Q: What does AFQMC on cohesion (with the RPA's size correction) give for KBiTe2 (R-3m, no. 166)?
A: The atomisation energy per atom calculated with AFQMC is 2.763 eV/atom and the relative correlation contribution to the cohesive energy is 63 %.

Q: What does r2SCAN+rVV10 give for SbTeBr (P3m1, no. 156)?
A: The volumetric mass density is 5.48 g/cc, the ΔE vs. competing phases is -24 meV atom⁻¹ and the cohesive energy of the solid is 2.63 eV/atom.

Task: estimate the r2SCAN result for Ta2CoB2 (301) (P4/mbm, no. 127).
Answer: surface energy γ 3.3 J m-2

Task: estimate the r2SCAN result for Tm2IrGa3 (Cm, no. 8).
Answer: formation enthalpy -0.8 eV/atom